Calculated properties

Compound; Space group; Case; Method; Ionization potential [eV]
copper gallium disulfide; Pmn21, orthorhombic; (100)-oriented surface, 5.7 Å film; DFT (PBE); 5.34
magnesium orthosilicate; Pbam, orthorhombic; (010)-oriented surface, 4.4 Å film; DFT (PBEsol); 5.17